Calculated properties

Sc2NiAs (Amm2, no. 38) by r²SCAN => Sc 3d PDOS per atom integrated over occupied states 1.9, occupied Sc 3d band centre relative to E_F -2.25 eV, Ni 3d PDOS per atom integrated over occupied states 8.9, occupied Ni 3d band centre relative to E_F -2.10 eV, As 4s PDOS per atom integrated over occupied states 1.6, occupied As 4s band centre relative to E_F -11.96 eV
Na3Mn2ZrSe6 (C2/m, no. 12) by r²SCAN => Mn 3d PDOS per atom integrated over occupied states 5.3, occupied Mn 3d band centre relative to E_F -3.23 eV, Zr 4d PDOS per atom integrated over occupied states 2.6, Se 4p PDOS per atom integrated over occupied states 4.9, occupied Se 4p band centre relative to E_F -2.67 eV
Ag2Mn2Fe(PO4)3 (C2, no. 5) by r²SCAN+U => P 3p PDOS per atom integrated over occupied states 1.0, occupied P 3p band center relative to the valence band maximum -6.67 eV, O 2p PDOS per atom integrated over occupied states 5.1, occupied O 2p band center relative to the valence band maximum -4.51 eV
LaLuS3 (Cmcm, no. 63) by r²SCAN => S 3p PDOS per atom integrated over occupied states 4.7, occupied S 3p band center relative to the valence band maximum -2.23 eV
Ni6AlGe (P4/mmm, no. 123) by r²SCAN => Ni 3d PDOS per atom integrated over occupied states 8.9, occupied Ni 3d band centre relative to E_F -2.07 eV, Al 3p PDOS per atom integrated over occupied states 2.4, occupied Al 3p band centre relative to E_F -4.36 eV, Ge 4s PDOS per atom integrated over occupied states 1.5, occupied Ge 4s band centre relative to E_F -9.69 eV
Tl2AcPu3O12 (C2/m, no. 12) by r²SCAN+U => Tl 6s PDOS per atom integrated over occupied states 1.8, occupied Tl 6s band center relative to the valence band maximum -2.98 eV, Tl 6p PDOS per atom integrated over occupied states 0.4, occupied Tl 6p band center relative to the valence band maximum -2.89 eV, Ac 6d PDOS per atom integrated over occupied states 0.9, occupied Ac 6d band center relative to the valence band maximum -3.03 eV
YCu3S3 (R-3, no. 148) by r²SCAN => Y 4d PDOS per atom integrated over occupied states 2.0, Cu 3d PDOS per atom integrated over occupied states 9.7, occupied Cu 3d band center relative to the valence band maximum -2.33 eV, S 3p PDOS per atom integrated over occupied states 4.9, occupied S 3p band center relative to the valence band maximum -4.34 eV
MoRuP (P-62m, no. 189) by r²SCAN => Mo 4d PDOS per atom integrated over occupied states 5.3, occupied Mo 4d band centre relative to E_F -2.69 eV, Ru 4d PDOS per atom integrated over occupied states 7.2, occupied Ru 4d band centre relative to E_F -3.18 eV, P 3p PDOS per atom integrated over occupied states 3.4, occupied P 3p band centre relative to E_F -5.50 eV
W2Ru5ZnB2 (P4/mbm) by r²SCAN => W 5d PDOS per atom integrated over occupied states 4.7, occupied W 5d band centre relative to E_F -3.10 eV, Ru 4d PDOS per atom integrated over occupied states 7.3, occupied Ru 4d band centre relative to E_F -3.12 eV, Zn 3d PDOS per atom integrated over occupied states 9.9, occupied Zn 3d band centre relative to E_F -7.13 eV
NaLiFe(PO4)F (Pnma, no. 62) by r²SCAN+U => Fe 3d PDOS per atom integrated over occupied states 6.2, occupied Fe 3d band center relative to the valence band maximum -3.54 eV, P 3p PDOS per atom integrated over occupied states 1.1, occupied P 3p band center relative to the valence band maximum -7.01 eV, O 2p PDOS per atom integrated over occupied states 5.1, occupied O 2p band center relative to the valence band maximum -4.77 eV
Y2ScRu3 (Cmmm, no. 65) by r²SCAN => Y 4d PDOS per atom integrated over occupied states 2.1, occupied Y 4d band centre relative to E_F -1.87 eV, Sc 3d PDOS per atom integrated over occupied states 1.7, occupied Sc 3d band centre relative to E_F -1.66 eV, Ru 4d PDOS per atom integrated over occupied states 7.5, occupied Ru 4d band centre relative to E_F -1.48 eV
BiMnCr2O8 (Cmmm, no. 65) by r²SCAN+U => Cr 3d PDOS per atom integrated over occupied states 4.0, occupied Cr 3d band centre relative to E_F -2.85 eV, O 2p PDOS per atom integrated over occupied states 4.9, occupied O 2p band centre relative to E_F -3.61 eV
CsRbPtS2 (Imm2, no. 44) by r²SCAN+rVV10 => S 3p PDOS per atom integrated over occupied states 4.9, occupied S 3p band center relative to the valence band maximum -3.02 eV
SrPd2Bi2 (P21/m) by r²SCAN+rVV10 => Pd 4d PDOS per atom integrated over occupied states 9.4, occupied Pd 4d band centre relative to E_F -3.07 eV, Bi 6s PDOS per atom integrated over occupied states 1.8, occupied Bi 6s band centre relative to E_F -11.21 eV, Bi 6p PDOS per atom integrated over occupied states 3.6, occupied Bi 6p band centre relative to E_F -3.07 eV
Cu4GaTe5 (R3m, no. 160) by r²SCAN+rVV10 => Cu 3d PDOS per atom integrated over occupied states 9.7, occupied Cu 3d band centre relative to E_F -2.70 eV, Ga 4s PDOS per atom integrated over occupied states 1.2, occupied Ga 4s band centre relative to E_F -7.42 eV, Ga 4p PDOS per atom integrated over occupied states 1.9, Te 5s PDOS per atom integrated over occupied states 1.8
RbTlNpTe3 (P21/m, no. 11) by r²SCAN+rVV10 => Rb 4p PDOS per atom integrated over occupied states 6.0, occupied Rb 4p band centre relative to E_F -11.50 eV, Tl 6s PDOS per atom integrated over occupied states 1.6, occupied Tl 6s band centre relative to E_F -5.44 eV, Tl 6p PDOS per atom integrated over occupied states 1.6, Np 6d PDOS per atom integrated over occupied states 2.2
SrLa5Te6 (C2/m, no. 12) by r²SCAN+rVV10 => La 5d PDOS per atom integrated over occupied states 2.2, La 4f PDOS per atom integrated over occupied states 0.2, occupied La 4f band centre relative to E_F -2.06 eV, Te 5s PDOS per atom integrated over occupied states 1.6, occupied Te 5s band centre relative to E_F -12.24 eV, Te 5p PDOS per atom integrated over occupied states 4.5
Ag3NiF7 (C2/m) by r²SCAN+U => Ag 4d PDOS per atom integrated over occupied states 9.5, occupied Ag 4d band center relative to the valence band maximum -2.49 eV, Ni 3d PDOS per atom integrated over occupied states 8.1, occupied Ni 3d band center relative to the valence band maximum -2.68 eV, F 2p PDOS per atom integrated over occupied states 5.7, occupied F 2p band center relative to the valence band maximum -3.88 eV
Na4PaHf3S8 (R-3m, no. 166) by r²SCAN => Pa 6d PDOS per atom integrated over occupied states 2.8, Pa 5f PDOS per atom integrated over occupied states 1.8, occupied Pa 5f band centre relative to E_F -1.62 eV, Hf 5d PDOS per atom integrated over occupied states 2.9, S 3p PDOS per atom integrated over occupied states 4.7, occupied S 3p band centre relative to E_F -4.68 eV
CePtAl5 (P4/mmm, no. 123) by r²SCAN => Ce 5d PDOS per atom integrated over occupied states 3.1, occupied Ce 5d band centre relative to E_F -2.79 eV, Ce 4f PDOS per atom integrated over occupied states 1.1, occupied Ce 4f band centre relative to E_F -0.45 eV, Pt 5d PDOS per atom integrated over occupied states 9.0, occupied Pt 5d band centre relative to E_F -4.94 eV
Cu2AuGa2 (C2/m) by r²SCAN => Ga 4p PDOS per atom integrated over occupied states 2.4, occupied Ga 4p band centre relative to E_F -3.96 eV
Ca3AgZn8 (R3m, no. 160) by r²SCAN => Ag 4d PDOS per atom integrated over occupied states 9.9, occupied Ag 4d band centre relative to E_F -4.85 eV, Zn 3d PDOS per atom integrated over occupied states 10, occupied Zn 3d band centre relative to E_F -7.51 eV
ZrCo6Ge6 (Immm, no. 71) by r²SCAN => Zr 4d PDOS per atom integrated over occupied states 3.3, occupied Zr 4d band centre relative to E_F -3.14 eV, Co 3d PDOS per atom integrated over occupied states 8.0, occupied Co 3d band centre relative to E_F -1.84 eV, Ge 4s PDOS per atom integrated over occupied states 1.4, occupied Ge 4s band centre relative to E_F -9.37 eV
Ba3Y3ScTe8 (R-3m, no. 166) by r²SCAN+rVV10 => Ba 5p PDOS per atom integrated over occupied states 6.0, occupied Ba 5p band centre relative to E_F -14.70 eV, Y 4d PDOS per atom integrated over occupied states 2.0, Sc 3d PDOS per atom integrated over occupied states 1.7, occupied Sc 3d band centre relative to E_F -3.11 eV, Te 5s PDOS per atom integrated over occupied states 1.8